Simulation summary

Task: estimate the PET-OMAD-S+D3(BJ) (machine-learned potential) result for C6H6BrN (P21/m) (at 3 GPa) (remark: without LO-TO splitting).
Answer: highest phonon wavenumber at q = 0 (without LO–TO splitting) 3123 1/cm

Task: estimate the B1WC result for SrAsH (R3m).
Answer: theoretical E_gap 1.4 eV